crystal & space group & case & functional & remark & result \\
\hline
orthorhombic nickel monosilicide(101) & Pnma & outer planes as cut: Si/Si/Si/Si at depths of 0.0/0.6/1.4/2.0 Å, axes: 5.2 × 3.4 × 5.6 Å & RPBE//rev-vdW-DF2 & not checked against measurements & E_surf (at mid-range chemical potentials) 2.1 J/m² \\
amorphous In-Zn oxide (In:Zn = 5:1) & - & In atom (bonded to 6 O; 3.80 Å from the defect) at an O vacancy (charge +2; the missing O was bonded to 1 In and 2 Zn; nearest metals In at 2.4 Å, Zn at 2.4 Å, Zn at 2.7 Å, In at 3.6 Å and In at 3.7 Å) & DFT-r2SCAN & not checked against measurements; a learned potential made the glass; without the cell's charged background, about 0.2 eV higher per unit of positive charge; with the core hole its sign may differ & initial-state In 1s core-level binding energy shift relative to the In average in the defect-free film 0.42 eV; initial-state ΔBE(In 1s) vs. the same atom without the defect 0.04 eV \\
monoclinic IGZO & P2/m & In-on-Zn antisite defect, Ga and Zn ordered in rows, charge +1, atom: In with 5 O at 2.05 to 2.25 Å, part of the defect & DFT-r2SCAN & - & In Bader charge q (ground state) 1.90 e \\
Ti3Al & P63/mmc & randomly placed Ti atoms on Al sites, 6.2 per 100 lattice sites, or 25% of the Al sites, atoms at rest, averaged over directions & r²SCAN + Kubo-Greenwood on PBEsol geometries & not checked against measurements; unreliable and perhaps mostly an artifact, as the method gives even the perfect crystal a sizable resistivity; the host has few or slow carriers, so it may be off severalfold & ρ0 154 uOhm cm; specific residual resistivity of the defects ρ0/c 25 μΩ cm per % of sites \\
bare Co(0001) surface & - & Cl atom (in Cl2MoO; bonded to Mo, and to Co of the surface) of the adsorbed product of the step MoO2Cl2 → MoOCl2* + O*, coverage 1.19 per nm² & PBEsol ΔSCF on r²SCAN+rVV10 geometries & not checked against measurements; the product may have lower forms & Cl 2p3/2 core-level shift (CLS) from Cl bound to Mo in gas-phase MoO2Cl2 after conversion to the vacuum scale by adding the adsorbate-free surface's work function -2.66 eV \\
one Ru adatom on strained Ir(111) (εxx = εyy = +3%) & - & - & r²SCAN+rVV10 & functionals disagree on its spin & nearest-neighbour distance to Ir at the saddle point for the most facile hop 2.38 Å; height above the topmost atom of the clean surface at the saddle point of the lowest-barrier hop 1.80 Å; Bader charge at the saddle point of the lowest-barrier hop 0.33 e; magnitude of the adatom's Hirshfeld spin moment at the transition state of the lowest-barrier hop 2.34 Bohr magnetons \\
gas-phase dissociative ionization e⁻ + RhMe(CO)2 → Rh(CO)2 + CH3⁺ + 2 e⁻ & - & - & B2GP-PLYP-D3(BJ)//ωB97X-D3(BJ) & not checked against measurements & minimum energy thermochemically required for the reaction at 0 K 12.06 eV \\
SiH2CH3* → CH3* + SiH2* on Cu(111) & - & - & rev-vdW-DF2 & - & dTS(C-Si), breaking bond 2.79 Å; TS imaginary mode frequency with a frozen slab (absolute value) 130 cm^-1; net Bader charge of the adsorbate at the transition state -0.06 e; ZPE correction to Ea,fwd -0.06 eV \\
pristine Rh(111) & - & HfCl4 adsorbed, 0.99 nm² cell & transition-state theory on optB88-vdW//r²SCAN+rVV10 & not checked against measurements; its electronic state is in doubt; r2SCAN+rVV10's magnetism here may be an artefact & Arrhenius activation energy for molecular desorption (250 °C) 2.03 eV; log10 of the first-order rate constant for molecular desorption in s⁻¹ at 150 °C -7.1; log10 of the first-order rate constant for molecular desorption in s⁻¹ at 250 °C -2.4; log10 of the first-order rate constant for molecular desorption in s⁻¹ at 350 °C 0.7; log10 of the first-order rate constant for molecular desorption in s⁻¹ at 450 °C 2.9 \\
NH3/GaN(10-10) with Ga–F capping on every top Ga and N–H capping on every top N & - & coverage 1.01 per nm², intact & r²SCAN+rVV10 & not checked against measurements & adsorption energy E_ads (negative = exothermic) -0.71 eV \\
amorphous multicomponent oxide with In, Ga and Zn cations in a mole ratio of 2:1:1 & - & O atom (bonded to 1 In and 2 Ga; 2.93 Å from the defect) at an O vacancy (charge +2; the missing O was bonded to 2 In and 2 Zn; nearest metals Zn at 2.2 Å, Zn at 2.4 Å, In at 2.5 Å, In at 2.7 Å and Ga at 2.9 Å) & DFT-r2SCAN & not checked against measurements; a learned potential made the glass; includes a lasting rearrangement of the glass; without the cell's charged background, about 0.2 eV higher per unit of positive charge; with the core hole its sign may differ & initial-state O 1s core-level binding energy shift relative to the O average in the defect-free film -0.36 eV; initial-state ΔBE(O 1s) vs. the same atom without the defect 0.19 eV \\
gallium arsenide & - & substitutional Pt impurity at the Ga site & r²SCAN with HSE06 band edges & a further charge may be stable & highest stable charge q 1 e \\
gaseous AlCl3(PMe3) & - & name: trichloro(trimethylphosphine)aluminium & B2GP-PLYP-D3(BJ)//ωB97X-D3(BJ) & not checked against measurements & vertical IE 10.00 eV; adiabatic ionisation energy 9.11 eV \\
the gas-phase ion-pair formation e⁻ + Se(OMe) → Se⁻ + OCH3⁺ (rearranged) + e⁻ & - & - & r²SCAN-D4//ωB97X-D3(BJ) & not checked against measurements & minimum energy thermochemically required for the reaction at 0 K 7.72 eV \\
gas-phase oxidative addition of Si2H6 to Mo(CO)5 to form Mo(SiH3)2(CO)5 & - & - & PBE0-D3(BJ)//ωB97X-D3(BJ) (ωB97X-V for some structures) & the same calculation in ωB97M-V missed its lab check on activation energies & activation enthalpy ΔH‡ at 298 K for the singlet pathway from isolated reactants -19.5 kJ/mol \\
clean β-Si3N4(0001) surface & - & Al atom (bonded to 3 N of the surface) of reacted AlMe2Cl (split into Al (on N), 2 × CH3 (on Si) and Cl (on Si)), coverage 0.67 per nm² & PBEsol ΔSCF on r²SCAN+rVV10 geometries & not checked against measurements; the surface is metastable, as it has a lower form; other products may be lower & shift in Al 2p3/2 binding energy from that of Al bonded to 2 C and Cl in gas-phase dimethylaluminum chloride (DMAC) -0.14 eV \\